AlMn in Pm3̄m; LAK; atomic volume 14 Å³/atom
zinc-blende SiGe, uniaxially strained by -3.6% along [001], zero transverse strain; HSE06; calculated E_gap 0.6 eV [expt.: Si0.5Ge0.5 (alloy, amorphous): optical gap = 1.45 eV (film, hydrogenated a-Si,Ge:H, about 50 at.% Ge, glow discharge, Tauc plot)]
Y₂SiGe in Amm2; PBEsol; K0 92 GPa
Cu₄Ag₃Ni in Pmm2; PET-OMat-S (machine-learned potential); lowest q = 0 optical phonon frequency ν_opt (minus sign if imaginary) 84.30 cm^-1
PbCs₂Si in Cmcm; optB88-vdW (remark: doubtful: it relaxed to a cell whose proportions differ from the given one's by over 8%); N(E) within ~0.2 eV of EF 0.612 states/eV per atom
Hf2SnV2Te10 in P-3m1; r²SCAN+rVV10; volumetric mass density 7.012 g/cc; average distance from each atom to its closest neighbor 2.831 angstrom; lattice constant a 3.922 angstrom; lattice parameter c 32.94 angstrom; average nearest-neighbor distance at the 3-coordinate Te site 2.832 angstrom
AgLi₂AsI₆ in R3̄, pressure: 6 GPa; HSE06; lattice constant a 6.885 angstrom; lattice parameter c 19.44 angstrom; volumetric mass density 5.981 g/cc; average distance from each atom to its closest neighbor 2.796 angstrom; shortest I nearest-neighbour distance 2.781 angstrom; longest I bond length in the first coordination shell 2.899 angstrom
Na2TlPSe4 in I-42m; PBEsol; lowest q = 0 optical phonon frequency ν_opt (minus sign if imaginary) 13.27 cm^-1; average high-frequency dielectric constant 6.255; directionally averaged long-wavelength refractive index 2.501